Computed values

| compound | case | theory | result |
|---|---|---|---|
| first transition state in the aqueous oxidation of the Si-Si bond of SiH3-SiH3 (a cluster model of silicon) by H2O2 | 2 further explicit waters, etchant at 1 mol/L, multistep oxidation; at this point: Si-O forms | ωB97M-V/SMD//B3LYP-D4 | WBI of the Si–Si bond to the leaving group 1; IAO net charge q(Si) of the central atom 0.37 e; charge of the departing Si atom in the intrinsic atomic orbital basis 0.45 e |
| the first transition state in the aqueous oxidation of the Si-Si bond of Si(OH)3-Si(SiH3)3 (a cluster model of silicon) by H2O2 | 3 further explicit waters, etchant at 1 mol/L, multistep oxidation; at this point: Si-O forms and H transfer | ωB97M-V/SMD//B3LYP-D4 | WBI of the Si–Si bond to the leaving group 0.83; IAO net charge q(Si) of the central atom 1.55 e; charge of the departing Si atom in the intrinsic atomic orbital basis -0.27 e; Wiberg bond index of the forming Si–O bond 0.37 |
| first intermediate in the aqueous oxidation of the Si-Si bond of SiF3-SiH3 (a cluster model of silicon) by H2O2 with NH3 | 3 further explicit waters, etchant at 1 mol/L, its parts already together, multistep oxidation; at this point: adduct | ωB97M-V/SMD//B3LYP-D4 | WBI of the Si–Si bond to the leaving group 0.90; IAO net charge q(Si) of the central atom 1.64 e; charge of the departing Si atom in the intrinsic atomic orbital basis 0.32 e; WBI(Si–O, new bond) 0.37 |
| intermediate 1 in the cleavage of the Si-Si bond of Si(SiH$_3$)(OH)$_2$-SiH$_3$, a cluster model of silicon, by F⁻ in water | 4 further explicit waters, etchant at 1 mol/L, associative path; at this point: adduct | ωB97M-V/SMD//B3LYP-D4 | WBI of the Si–Si bond to the leaving group 0.91; IAO net charge q(Si) of the central atom 1.13 e; charge of the departing Si atom in the intrinsic atomic orbital basis 0.30 e; WBI(Si–F, new bond) 0.34 |
| the second transition state in the aqueous oxidation of the Si-Si bond of SiHF-Si on an edge of a ten-atom cage cut from silicon and capped with H, as on a (100) face (a cluster model of silicon) by ClO⁻ | 3 further explicit waters, etchant at 1 mol/L, multistep oxidation; at this point: Si-O forms, Si-Si breaks and O-Cl breaks | ωB97M-V/SMD//B3LYP-D4 | WBI of the Si–Si bond to the leaving group 0.72; IAO net charge q(Si) of the central atom 0.89 e; charge of the departing Si atom in the intrinsic atomic orbital basis 0.03 e |
| the first intermediate in the aqueous cleavage of the Si-Si bond of SiH(SiH3)2-SiH3 (a cluster model of silicon) by OH⁻ | 1 further explicit water, etchant at 1 mol/L, associative path; at this point: adduct | ωB97M-V/SMD//B3LYP-D4 | WBI of the Si–Si bond to the leaving group 0.97; IAO net charge q(Si) of the central atom 0.50 e; charge of the departing Si atom in the intrinsic atomic orbital basis 0.32 e; WBI(Si–O, new bond) 0.49 |
| first transition state in the aqueous cleavage of the Si-Si bond of SiH3-SiH3 (a cluster model of silicon) by HF2⁻ | 4 further explicit waters, etchant at 1 mol/L, associative path; at this point: Si-F forms | ωB97M-V/SMD//B3LYP-D4 | WBI of the Si–Si bond to the leaving group 1; IAO net charge q(Si) of the central atom 0.47 e; charge of the departing Si atom in the intrinsic atomic orbital basis 0.37 e; Wiberg bond index of the forming Si–F bond 0.15 |
| transition state in the aqueous oxidation of the Si-Si bond of SiF2-Si on an edge of a ten-atom cage cut from silicon and capped with H, as on a (100) face (a cluster model of silicon) by ClO⁻ | 3 further explicit waters, etchant at 1 mol/L, one-step oxidation; at this point: 2 Si-O bonds form, Si-Si breaks and O-Cl breaks | ωB97M-V/SMD//B3LYP-D4 | WBI of the Si–Si bond to the leaving group 0.91; IAO net charge q(Si) of the central atom 1.23 e; charge of the departing Si atom in the intrinsic atomic orbital basis -0.03 e; Wiberg bond index of the forming Si–O bond 0.18 |